First-principles data

Calculations on a C atom (in C2H6N; bonded to 3 H and N; C-N 1.46 Å) of the adsorbed product of the step Ti(NMe2)4 → Ti(NMe2)3* + NMe2* on clean AlN(10-10) surface (coverage 1.08 per nm²) with r²SCAN ΔSCF on r²SCAN+rVV10 geometries (remark: its lab check passed, but had no case like this; the product may have lower forms) yield a binding energy E$_b$ of the carbon 1s level with respect to the vacuum level of the surface without adsorbates (calibrated to one measured line) of 289.93 eV.

Calculations on a C atom (in C6H17HfN2O; bonded to 2 H, N and C; C-N 1.46 Å, C-C 1.53 Å) of the adsorbed product of the step O-Hf(NEtMe)3* + H2O → O-Hf(NEtMe)2(OH)* + HNEtMe (earlier: Hf(NEtMe)4 binds at O-H and loses NEtMe as HNEtMe) on amorphous InGaZnO4 with 6.9 OH per nm² (coverage 0.86 per nm²) with HSE06 ΔSCF on r²SCAN+rVV10 geometries (remark: its lab check passed, but had no case like this; one small patch, and a learned potential made the glass; the surface is metastable, as it has a lower form; the product may have lower forms) yield a binding energy E$_b$ of the carbon 1s level with respect to the vacuum level of the surface without adsorbates (calibrated to one measured line) of 289.76 eV.

Calculations on a C atom (in C3H7O; bonded to 3 H and C; one of 2 alike) of reacted iPrOH (split into C3H7O (on Zn) and H (on O)) on (0001)-oriented wurtzite-phase ZnO, surface-hydroxylated to 5.6 bridging OH groups/nm² (coverage 0.92 per nm²) with HSE06 ΔSCF on r²SCAN+rVV10 geometries (remark: the slab has an unscreened polarization field; the slab's own field lowers the top's lines by roughly 0.2 eV against the substrate's; other products may be lower) yield a binding energy E$_b$ of the carbon 1s level with respect to the vacuum level of the surface without adsorbates (calibrated to one measured line) of 288.19 eV.

Calculations on a C atom (bonded to 2 H and C, and to 3 Mo of the surface; one of 2 alike) of intact adsorbed (2,4-dimethylpentadienyl)(ethylcyclopentadienyl)ruthenium on uncovered (110) face of molybdenum (coverage 0.89 per nm²) with RPBE ΔSCF on r²SCAN+rVV10 geometries (remark: its lab check passed, but had no case like this; partly dissociated, with a bond stretched by over 18%) yield a C 1s core-level binding energy relative to E$_F$ (calibrated against one experimental peak) of 284.38 eV.

Calculations on a C atom (in C2H6In; bonded to 3 H and In; one of 2 alike) of the adsorbed product of the step InMe3 → InMe2* + Me* on clean rutile TiO$_2$(110) (coverage 0.87 per nm²) with HSE06 ΔSCF on r²SCAN+rVV10 geometries (remark: its lab check passed, but had no case like this; the product may have lower forms) yield a binding energy E$_b$ of the carbon 1s level with respect to the vacuum level of the surface without adsorbates (calibrated to one measured line) of 289.63 eV.

Calculations on a C atom (in C2H5Zn; bonded to 2 H, C and Zn) of the adsorbed product of the step ZnEt2 → ZnEt* + Et* on uncovered (111) face of silver (coverage 0.87 per nm²) with r²SCAN ΔSCF on r²SCAN+rVV10 geometries (remark: its lab check passed, but had no case like this; the product may have lower forms) yield a C 1s core-level binding energy relative to E$_F$ (calibrated against one experimental peak) of 283.24 eV.

Calculations on a C atom (bonded to H, 2 C and Ru; C-C 1.41 to 1.43 Å, C-Ru 2.27 Å; one of 5 alike) of intact adsorbed RuCp2 on uncovered (111) face of rhodium (coverage 1.01 per nm²) with RPBE ΔSCF on r²SCAN+rVV10 geometries (remark: its lab check passed, but had no case like this; partly dissociated, with a bond stretched by over 18%; at best metastable, as a reacted form is lower) yield a C 1s core-level binding energy relative to E$_F$ (calibrated against one experimental peak) of 284.47 eV.

Calculations on a C atom (bonded to 2 H, C and Al, and to Ga of the surface) of intact adsorbed AlEt3 on clean GaAs(110) surface (coverage 0.74 per nm²) with r²SCAN ΔSCF on r²SCAN+rVV10 geometries (remark: its lab check passed, but had no case like this; partly dissociated, with a bond stretched by over 18%) yield a binding energy E$_b$ of the carbon 1s level with respect to the vacuum level of the surface without adsorbates (calibrated to one measured line) of 289.08 eV.

Calculations on a C atom (in C9H24HfN3; bonded to 2 H, N and C; one of 3 alike) of the adsorbed product of the step O-H* + Hf(NEtMe)4 → O-Hf(NEtMe)3* + HNEtMe on hydroxylated (0001)-oriented α-Al$_2$O$_3$ slab with 5.1 singly coordinated and 5.1 bridging OH groups per nm² (coverage 0.73 per nm²) with r²SCAN ΔSCF on r²SCAN+rVV10 geometries (remark: its lab check passed, but had no case like this; the product may have lower forms) yield a binding energy E$_b$ of the carbon 1s level with respect to the vacuum level of the surface without adsorbates (calibrated to one measured line) of 290.43 eV.

With PBEsol ΔSCF on r²SCAN+rVV10 geometries, we obtain for a C atom (in C4H9O; bonded to 3 H and C; one of 3 alike) of reacted tBuOH (split into C4H9O (on Si) and H (on Ge)) on Si0.5Ge0.5(100)-(2×1), with one H on each dimer atom (coverage 0.82 per nm²) (remark: one random arrangement of the alloy; other products may be lower) a binding energy E$_b$ of the carbon 1s level with respect to the vacuum level of the surface without adsorbates (calibrated to one measured line) of 289.47 eV.

With PBEsol ΔSCF on r²SCAN+rVV10 geometries, we obtain for a C atom (in CH3; bonded to 3 H, and to Pt of the surface) of the adsorbed product of the step InMe3 → InMe2* + Me* on uncovered (111) face of platinum (coverage 0.94 per nm²) (remark: its lab check passed, but had no case like this; the program warned about the relaxation's electronic state; the product may have lower forms) a C 1s core-level binding energy relative to E$_F$ (calibrated against one experimental peak) of 283.07 eV.

Calculations on a C atom (in C5H12AlO; bonded to 2 H and Al, and to 3 Ta of the surface) of reacted AlMe2(OiPr) (split into C5H12AlO (on Ta) and H (on Ta)) on bare Ta(110) (coverage 0.81 per nm²) with PBEsol ΔSCF on r²SCAN+rVV10 geometries (remark: its lab check passed, but had no case like this; other products may be lower) yield a C 1s core-level binding energy relative to E$_F$ (calibrated against one experimental peak) of 283.55 eV.

Calculations on a C atom (bonded to 3 H and N; one of 8 alike) of intact adsorbed Hf(NMe2)4 on surface-fluorinated monoclinic HfO$_2$(001) bearing 7.6 bridging fluorine atoms per square nanometer (coverage 0.95 per nm²) with r²SCAN ΔSCF on r²SCAN+rVV10 geometries (remark: its lab check passed, but had no case like this; one of several forms of this termination; the surface is metastable, as it has a lower form) yield a binding energy E$_b$ of the carbon 1s level with respect to the vacuum level of the surface without adsorbates (calibrated to one measured line) of 290.80 eV.

With HSE06 ΔSCF on r²SCAN+rVV10 geometries, we obtain for a C atom (in C2H6O3P; bonded to 3 H and O; one of 2 alike) of the adsorbed product of the step O-H* + PO(OMe)3 → O-PO(OMe)2* + MeOH on OH-terminated α-cristobalite SiO$_2$(101) bearing 4.9 single Si–OH groups per square nanometer (coverage 0.61 per nm²) (remark: its lab check passed, but had no case like this; the product may have lower forms) a binding energy E$_b$ of the carbon 1s level with respect to the vacuum level of the surface without adsorbates (calibrated to one measured line) of 292.59 eV.

With r²SCAN ΔSCF on r²SCAN+rVV10 geometries, we obtain for a C atom (bonded to 3 H and C; C-C 1.52 Å) of intact adsorbed GaEt3 on hydroxylated monoclinic ZrO2(-111), with 4.5 bridging OH per nm² (coverage 0.75 per nm²) (remark: its lab check passed, but had no case like this; a bond of the surface opens) a binding energy E$_b$ of the carbon 1s level with respect to the vacuum level of the surface without adsorbates (calibrated to one measured line) of 289.38 eV.

With PBEsol ΔSCF on r²SCAN+rVV10 geometries, we obtain for a C atom (bonded to 3 H and C; 2.7 Å above the adsorbate-free surface's top heavy atom) of intact adsorbed W(NtBu)2(NMe2)2 on TiSi$_2$(001) (Strukturbericht C54, clean surface) (coverage 0.64 per nm²) (remark: its lab check passed, but had no case like this; the thin slab distorts; the surface is metastable, as it has a lower form; partly dissociated, with a bond stretched by over 18%; a bond of the surface opens) a C 1s core-level binding energy relative to E$_F$ (calibrated against one experimental peak) of 284.91 eV.